* ordered Mg₂ZrSn₀.₅Si₀.₅N₄ in P1: SevenNet-0+D3(BJ) (machine-learned potential) formation enthalpy -1.10 eV per atom
* YSc₂N₃ in I4/mmm, +2.4% (001) biaxial strain: LAK E_strain 16.51 meV/atom, ⟨σ_∥⟩ (tension positive) 8.315 GPa
* TiSn₃S₂Se₆ in P3m1: PBE+D3(BJ) theoretical direct gap E_g,dir 0.389 eV
* ordered Mo₀.₅W₀.₅SSe in P3m1: r2SCAN+D3(BJ) unit-cell parameter a 3.232 angstrom, unit cell dimension c 25.43 angstrom, crystallographic density D_x 7.247 g/cc, mean NN distance 2.456 angstrom